Computed values

crystal  symmetry  system  functional  result
SrCa7  Fm-3m  yttrium on the strontium site (YSr), sublattice concentration 1/4  r2SCAN-L  electronic DOS in a window of about ±0.4 eV centered on the Fermi energy 1.220 states/eV per atom
TaVN  P3m1  neutral vacant vanadium site (Va_V), simulation box of 27 atoms  optB88-vdW  electronic DOS in a window of about ±0.4 eV centered on the Fermi energy 0.522 states/eV per atom
MgLa3In12  P4/mmm  neutral vacant indium site (VIn) (site 4 of 5), simulation box of 32 atoms  N12  electronic DOS in a window of about ±0.4 eV centered on the Fermi energy 0.569 states/eV per atom
Co2Al3Si  Fd-3m  -  AM05  electronic DOS in a window of about ±0.4 eV centered on the Fermi energy 0.343 states/eV per atom
KU2Se6  Immm  tantalum on the uranium site (TaU), Ta doping level: 25%  LDA  electronic DOS in a window of about ±0.4 eV centered on the Fermi energy 1.176 states/eV per atom; spin polarization near the Fermi level 74.46 %; net spin magnetic moment per cell 6.068 Bohr magnetons; largest on-site spin moment 1.899 Bohr magnetons
Ca2Zn3Ga4Sn  P-4m2  neutral vacant zinc site (VZn) (8-fold site), simulation box of 30 atoms  MVS  electronic DOS in a window of about ±0.4 eV centered on the Fermi energy 0.223 states/eV per atom
L12 VIr3  -  -  r2SCAN+SOC  electronic DOS in a window of about ±0.4 eV centered on the Fermi energy 0.614 states/eV per atom
anti-CdI2-type dititanium oxide  -  nitrogen on the oxygen site (NO), N doping level: 25%  GFN1-xTB (tight binding)  electronic DOS in a window of about ±0.4 eV centered on the Fermi energy 2.439 states/eV per atom
Sc4Rh2PdZn  R-3m  -  GAM  electronic DOS in a window of about ±0.4 eV centered on the Fermi energy 0.688 states/eV per atom
Ti4C3O  Cmmm  neutral vacant carbon site (VC) (site 2 of 2), simulation box of 32 atoms  HSE06  electronic DOS in a window of about ±0.4 eV centered on the Fermi energy 0.259 states/eV per atom
Mg3ZrCu4  R-3m  -  rev-vdW-DF2  electronic DOS in a window of about ±0.4 eV centered on the Fermi energy 0.439 states/eV per atom
In2Ga6N7Sb  Pm  -  r2SCAN  electronic DOS in a window of about ±0.4 eV centered on the Fermi energy 0.107 states/eV per atom